Crystal, Space group, Case, Functional, Remark, Result
gallium nitride (GaN), -, "S(N)–V(Ga), charge -2, Cs symmetry, local vibrational mode: the 2nd highest of 4, in a phonon gap", RPBE at r2SCAN's lattice, "its lab check passed, but had no case like this", harmonic vibrational wavenumber 394 1/cm
4H-silicon carbide, -, "Sc(Si)–C(i), k-type Si site, M = 1 μB (q = 0), M = 0 μB (q = -1), metastable structure at q = -1", HISS, such values missed their lab check, "E_rel (q = 0, from the q = -1 geometry) 0.64 eV; Huang–Rhys factor in charge state 0, starting from the geometry of charge state -1 9.8; effective vibrational energy ħΩ of the charge 0 state along the 0/-1 configuration coordinate 61 meV; E_rel (q = -1, from the q = 0 geometry) 0.63 eV; Huang–Rhys factor in charge state -1, starting from the geometry of charge state 0 9.3; effective vibrational energy ħΩ of the charge -1 state along the 0/-1 configuration coordinate 63 meV"
orthorhombic tantalum(V) nitride, -, K(i), HSE06, a lower state may be missing; this method missed its lab check, highest stable charge state 1 e; lowest stable charge state 0.00 e
indium phosphide (InP), -, "Mg(In)–H(i), charge 0, C3v symmetry, local vibrational mode: the 3rd highest of 8, 2-fold degenerate", r²SCAN, the cell may be too small, harmonic isotopic frequency shift on replacing ²⁴Mg with ²⁶Mg at the defect's Mg site -2.4 1/cm
clean anatase TiO2(101) surface, -, "etch step CF3I(g) → CF3 (on 1 O and 1 Ti) + I (on 1 Ti) (CF3I breaking its C-I bond), simulation cell of 1.16 nm²", r2SCAN+rVV10, not checked against measurements, adsorption energy of the pre-reaction complex (negative if exothermic) -0.56 eV; reaction energy from separated reactants to product -1.41 eV
SiH3CH3(ads) → CH3(ads) + SiH3(ads) on Si-terminated MoSi2(112) (tetragonal phase) precovered with 12.1×10¹⁴ O atoms/cm², -, in-plane cell area 1.24 nm², optB88-vdW//rev-vdW-DF2, "the same calculation in rev-vdW-DF2 missed its lab check on clean surfaces' barriers; the layer has a lower arrangement that the search missed; the surface itself rearranges; may include a further rebuilding of the surface; only an estimate, as no saddle converged; it binds differently on the clean surface", "transition-state destabilization relative to the clean surface, both energies referenced to the gas (positive = less stable) -0.26 eV"
bare (111)-oriented aluminum surface, -, "C atom (in C2H6N; bonded to 3 H and N; one of 2 alike) of reacted Sn(NMe2)4 (split into C6H18N3Sn (on Al) and C2H6N (on Al)), surface coverage 0.91 nm⁻²", r2SCAN on r2SCAN+rVV10 geometries, other products may be lower, "ground-state QTAIM charge of C 0.44 e; net Bader charge of the core-ionized carbon atom, core-hole charge included -0.76 e; Bader electrons gained by the adsorbate upon core-hole creation (overestimates the charge transfer) 0.52"
ordered Hf0.5Zr0.5O2, P-1, "Ce(Hf), atomically ordered alloy", DD-RSH-CAM, less sure for a partly filled d or f shell; not checked against measurements, (0/−) thermodynamic transition level above the valence band edge 4.39 eV; (0/−) thermodynamic transition level below the conduction band edge 2.14 eV
cyclo[C(CH)CCHCHCH] species on Si-terminated ZrSi2(021) (indexed in the c < a < b cell), -, -, optB88-vdW//rev-vdW-DF2, the same calculation in rev-vdW-DF2 missed its lab check, reaction energy of formation from gaseous CH4 and gaseous H2 5.84 eV
(101) surface of α-cristobalite SiO2 with a single-silanol density of 4.9 nm⁻², -, "C atom (in C6H17HfN2S; bonded to 3 H and C; one of 2 alike) of the adsorbed product of the step O-Hf(NEtMe)3* + H2S → O-Hf(NEtMe)2(SH)* + HNEtMe (earlier: Hf(NEtMe)4 binds at O-H and loses NEtMe as HNEtMe), surface coverage 0.61 nm⁻²", r2SCAN on r2SCAN+rVV10 geometries, the product may have lower forms, "ground-state QTAIM charge of C -0.03 e; net Bader charge of the core-ionized carbon atom, core-hole charge included -1.09 e; Bader electrons gained by the adsorbate upon core-hole creation (overestimates the charge transfer) 0.05; difference between the highest and lowest initial-state C 1s shifts of like atoms 0.16 eV"
individual Ta atom on the (110) surface of Rh, -, -, PBEsol, -, "shortest adatom–Rh bond length at the saddle point of the hop with the lowest activation energy 2.35 Å; saddle-point height over the outermost atom of the clean surface, lowest-energy hopping path 0.97 Å; Bader charge at the transition state of the lowest-barrier hop 1.10 e; magnitude of the adatom's Hirshfeld spin moment at the transition state of the lowest-barrier hop 0.00 μB"
oxygen interstitial close to the amorphous HfO2/amorphous In3GaZn2O8 interface, -, "amorphous In3GaZn2O8 side of interface 2, depth 4.3 Å, bound to 2 In and 2 Zn in the +2 charge state, 3 In and 1 Zn in the -2 state", TASK, one site in one model; includes a wider rearrangement of the stack; not converged with the cell's size; the same calculation in HSE06 missed its lab check, effective U for charge state -1 -0.53 eV